DFT results

| Compound | Symmetry | Theory | Band gap at 300 K, with r2SCAN's phonons [eV] |
|---|---|---|---|
| PbF2 | Fm-3m | HSE06's gap, shifted by Allen-Heine-Cardona theory (r²SCAN) and a learned potential's expansion (of a structure that only it relaxed) | 4.48 |